Task: estimate the r²SCAN result for the Sr-Pt-Zn-In compound SrPt2ZnIn2 (P6/mmm, hexagonal) (no spin).
Answer: calculated band gap 0.0 eV